Within r2SCAN meta-GGA, the (10-10) surface of wurtzite indium monoantimonide (11.9 Å film) is found to have a mean distance to the nearest neighbour of 2.810 Å, a distance between the film's outermost nuclei of 10.00 Å and a shortest distance between two atoms of 2.757 Å.

A (110) surface slab of LiIrGa2 (about 8 Å thick, with Mg for the outermost Li) was studied in DFT (PBEsol), where its mean distance to the nearest neighbour equals 2.583 Å, its height between the outermost atoms equals 7.928 Å and its distance from a replaced site to the nearest atom of the rest of the film equals 2.756 Å.

The (010) surface of YSc2N3 [Immm] (4.6 Å film) was studied in DFT (PBEsol), where its mean distance to the nearest neighbour equals 2.154 Å, its distance between the film's outermost nuclei equals 2.557 Å and its shortest distance between two atoms equals 2.102 Å.

A (110) film of TiN (about 8 Å thick, with Zr for the outermost Ti) was studied in DFT (PBE), where its mean distance to the nearest neighbour equals 2.104 Å, its height between the outermost atoms equals 6.282 Å and its distance from a replaced site to the nearest atom of the rest of the film equals 2.133 Å.

Within rVV10, a (001) surface slab of lead monosulfide (PbS) (about 12 Å thick, with Cd for the outermost Pb) is found to have a mean distance to the nearest neighbour of 2.728 Å, a height between the outermost atoms of 8.960 Å and a distance from a replaced site to the nearest atom of the rest of the film of 2.609 Å.

A (110) film of InN (about 8 Å thick, with Ga for the outermost In) was studied in DFT (PBEsol), where its mean distance to the nearest neighbour equals 2.154 Å, its height between the outermost atoms equals 6.258 Å and its distance from a replaced site to the nearest atom of the rest of the film equals 2.069 Å.

The (100) surface of K2Au3 [Immm] (9.7 Å film) was studied in DFT (PBEsol), where its mean distance to the nearest neighbour equals 2.932 Å, its distance between the film's outermost nuclei equals 7.860 Å and its shortest distance between two atoms equals 2.645 Å.

The (11-20) surface of cadmium germanium nitride (CdGeN2) [P3m1] (6.6 Å film) was studied in DFT (PBEsol), where its mean distance to the nearest neighbour equals 1.900 Å, its distance between the film's outermost nuclei equals 5.615 Å and its shortest distance between two atoms equals 1.745 Å.

The (11-20) surface of anti-CdCl2-type dicesium oxide [R-3m] (4.1 Å film) was studied in r2SCAN meta-GGA, where its mean distance to the nearest neighbour equals 2.652 Å, its distance between the film's outermost nuclei equals 2.800 Å and its shortest distance between two atoms equals 2.652 Å.

Within PBE+D3(BJ), a sheet of BiSbS2I2 [Pmn21] (2 layers) is found to have a mean distance to the nearest neighbour of 2.765 Å, a height between the outermost atoms of 15.32 Å and a mean spacing of the layers of 8.429 Å.

The (10-11) surface of Ni6MoSi6 [P6/mmm] (7.4 Å film) was studied in DFT (PBE), where its mean distance to the nearest neighbour equals 2.332 Å, its distance between the film's outermost nuclei equals 5.941 Å and its shortest distance between two atoms equals 2.253 Å.

A (0001) film of Sb (about 7 Å thick, with As for the outermost Sb) was studied in DFT (PBEsol), where its mean distance to the nearest neighbour equals 2.802 Å, its height between the outermost atoms equals 4.802 Å and its distance from a replaced site to the nearest atom of the rest of the film equals 2.802 Å.

Within DFT (PBE), the (110) surface of ordered NiGe0.5Si0.5 [Pmm2] (6.9 Å film) is found to have a mean distance to the nearest neighbour of 2.356 Å, a distance between the film's outermost nuclei of 4.825 Å and a shortest distance between two atoms of 2.307 Å.

Within DFT (PBE), the (11-20) surface of CdSnTe3 [R3m] (8.8 Å film) is found to have a mean distance to the nearest neighbour of 2.869 Å, a distance between the film's outermost nuclei of 8.223 Å and a shortest distance between two atoms of 2.799 Å.

The (11-20) surface of InGaNAs [P3m1] (3.7 Å film) was studied in DFT (PBE), where its mean distance to the nearest neighbour equals 2.095 Å, its distance between the film's outermost nuclei equals 3.053 Å and its shortest distance between two atoms equals 1.880 Å.

Within DFT (PBE), the (110) surface of columbium (Nb) [Im-3m] (4.7 Å film) is found to have a mean distance to the nearest neighbour of 2.687 Å, a distance between the film's outermost nuclei of 2.118 Å and a shortest distance between two atoms of 2.687 Å.